DFT results

3C-carborundum, substitutional Co impurity at the Si site (CoSi) / r2SCAN with HSE06 band edges (remark: such peaks were too low in GaN; this method missed its lab check on levels) / Eem (radiative h⁺ capture, initial charge 0): 1.13 eV